formula; symmetry; functional; result
C9H6N2O2S; P-1; r2SCAN+rVV10; "average partial charge on carbon by Bader partitioning 0.42 e; average partial charge on hydrogen by Bader partitioning 0.17 e; average partial charge on oxygen by Bader partitioning -1.22 e; average partial charge on nitrogen by Bader partitioning -1.32 e; average partial charge on sulfur by Bader partitioning 0.27 e"
Ag₂SnTe₃; Cmc2₁; r2SCAN+rVV10 shifted to the HSE06 gap; "n_∞ 3.39; ε_∞ 11.5; n at 589 nm 3.11; birefringence in the long-wavelength limit 0.122; birefringence value (Δn) at λ = 589 nm 0.025; photon energy at which the direct absorption coefficient reaches 1 μm⁻¹ 0.67 eV"
YBi₃O₄Cl₄; Pmm2; r2SCAN+rVV10; "n(Y 4d) per atom summed over filled states 1.2; DOS-weighted average of E − E_VBM over occupied Y 4d states -2.62 eV; n(Bi 6s) per atom summed over filled states 1.8; DOS-weighted average of E − E_VBM over occupied Bi 6s states -8.03 eV; n(Bi 6p) per atom summed over filled states 1.3; DOS-weighted average of E − E_VBM over occupied Bi 6p states -3.37 eV"
Zr₃Pd₄Cu₂; C2/m; r²SCAN; "reflectivity at 450 nm 48 %; reflectivity at 550 nm 48 %; reflectivity at 633 nm 48 %; reflectivity at 650 nm 47 %"
Mg₅Sn₂Si₂; Cmce; r²SCAN; "Fermi-level DOS projected onto Sn 5s orbitals (per eV per Sn atom) 0.052; Fermi-level DOS projected onto Sn 5p orbitals (per eV per Sn atom) 0.37; Fermi-level DOS projected onto Si 3p orbitals (per eV per Si atom) 0.15"
Cu4GaAl; C2/m; r²SCAN; "n(Cu 3d) per atom summed over filled states 9.7; centroid of the occupied Cu 3d PDOS (E_F = 0) -3.67 eV; n(Ga 4s) per atom summed over filled states 1.2; centroid of the occupied Ga 4s PDOS (E_F = 0) -7.47 eV; n(Ga 4p) per atom summed over filled states 2.8; centroid of the occupied Ga 4p PDOS (E_F = 0) -4.30 eV"
MgAl₄S₇; Pmn2₁; r2SCAN + SOC; "spin-splitting energy ΔE (VB) 2 meV; conduction-band spin splitting 0.00 meV"
half-Heusler ScPdSb; -; r²SCAN; "nearest-neighbour Pd–Sb distance 2.75 Å; nearest-neighbour Sc–Pd distance 2.75 Å"
LaAg₈In₃; P3m1; r²SCAN; "average partial charge on lanthanum by Bader partitioning 1.50 e; average partial charge on silver by Bader partitioning -0.25 e; average partial charge on indium by Bader partitioning 0.16 e"
Zr₆ZnAs₂; P-62m; r²SCAN; ρλ along the worst axis 45.2 ×10⁻¹⁶ Ω m²
CaY2Cu9; R-3m; r²SCAN; "average Bader volume of Ca 13.1 Å³; average Bader volume of Y 15.7 Å³; average Bader volume of Cu 15.9 Å³"
Li₄Ba₂InSb₃; P-4m2; r2SCAN+rVV10; enthalpy of formation -0.9 eV atom⁻¹
Cs₂BaUSe₄; P2/m; r2SCAN+rVV10; "n(Cs 5p) per atom summed over filled states 6.0; DOS-weighted average of E − E_VBM over occupied Cs 5p states -9.05 eV; n(Ba 5p) per atom summed over filled states 6.0; DOS-weighted average of E − E_VBM over occupied Ba 5p states -12.79 eV; n(U 6d) per atom summed over filled states 2.3; n(U 5f) per atom summed over filled states 2.9"
Fe₃Co₂; I4/mmm; r²SCAN; net magnetic moment μ 2.5 Bohr magnetons per atom
WPt2Si3; Pmc21; r²SCAN; "electronic density of states N(E_F) with SO coupling 0.17 per eV per atom; cohesive energy E_c including the spin-orbit interaction 5.83 eV atom⁻¹"
TiRhPt₆; P4/mmm; r²SCAN; "average Bader volume of Ti 8.7 Å³; average Bader volume of Rh 13.6 Å³; average Bader volume of Pt 16.3 Å³"